Simulation summary

* ordered In0.25Ga0.75S (space group P3m1, #156): PBE+D4 conduction-band effective mass 0.18 m0